Within r2SCAN+U, zinc vanadium molybdenum oxide (ZnVMoO4) (space group C2/c) is found to have an electrons per atom (filled shells, O 2p) of 5.1 and a band centre from the valence band top (filled shells, O 2p) of -4.71 eV. strontium tin nitride (SrSnN) (space group P4/nmm) was studied in r2SCAN, where its reflectance (450 nm) equals 34 %, its reflectance (550 nm) equals 49 %, its reflectance (633 nm) equals 62 % and its reflectance (650 nm) equals 63 %. Within r2SCAN, Y7Ge3N2 (space group Cmmm) is found to have a reflectance (450 nm) of 42 %, a reflectance (550 nm) of 39 %, a reflectance (633 nm) of 40 % and a reflectance (650 nm) of 40 %. mercury bromide (HgBr) (space group I4/mmm) was studied in r2SCAN+rVV10, where its energy above hull equals 0.0 meV/atom, its cohesive energy equals 1.60 eV/atom, its density equals 7.80 g/cm³ and its formation energy with spin-orbit coupling equals -0.484 eV/atom. In experiments on it, the density is 7.51 g/cm³ and the formation enthalpy is -206.9 kJ/mol for Hg2Br2 (tetragonal). Within r2SCAN, tantalum vanadium germanide (TaVGe) (space group P-62m) is found to have a site moments (Ta) of -0.17 μB and a site moments (V) of 1.28 μB. Within r2SCAN, Sc2Co3Zn intermetallic (space group R-3m) is found to have a mean Bader basin volume (Sc) of 11.2 Å³, a mean Bader basin volume (Co) of 16.2 Å³ and a mean Bader basin volume (Zn) of 16.0 Å³. MgTiCu4Ga2 (space group P4/mmm) was studied in r2SCAN, where its bulk modulus equals 124 GPa. Within r2SCAN, barium scandium oxide (Ba2Sc2O5) (space group Pbam) is found to have an electron density of states mass of 1.1 m_e, an effective density of conduction states at 300 K of 3e+19 per cm³, a distance to the next conduction band of 0.04 eV, a hole mass of 5.2 m_e, a hole density of states mass of 7.9 m_e and an effective density of valence states at 300 K of 5.5e+20 per cm³. Ca2VP3O11 (space group P2_1/c) was studied in r2SCAN+U, where its hole mass (at 3° from a) equals 19 m_e. lanthanum cerium oxide (La3CeO6) (space group R-3) was studied in r2SCAN+U, where its mean electron mass equals 0.63 m_e. Within r2SCAN, BaMg2Zn9 (space group R-3m) is found to have an energy of formation of -0.16 eV/atom. Within r2SCAN, lithium thallium indium oxide (Li3TlIn2O6) (space group C2/m) is found to have a computed least direct gap of 2.29 eV and a computed band gap with spin-orbit coupling of 2.15 eV.